Simulation summary

| crystal | system | functional | remark | result |
|---|---|---|---|---|
| reaction [In(C2H3O2)2(H2O)4]⁺ + C2H3O2⁻ ⇌ [In(C2H3O2)3(H2O)3] + H2O in water | ligand, in any protonation state: acetate | r²SCAN-D4/SMD//B3LYP-D4 with 12 explicit outer waters | the same calculation in ωB97M-V/SMD missed its lab check; the method's mean absolute error on like measurements is 2.9 log units | log₁₀ K_bind (25 °C) 3.3 |
| titanium grain boundary diffusion in fcc aluminum at the Σ9 (221)[1-10] symmetric tilt GB | - | r2SCAN | this method missed its lab check | solute segregation energy from the preferred site in bulk aluminum (negative for binding) 0.00 eV |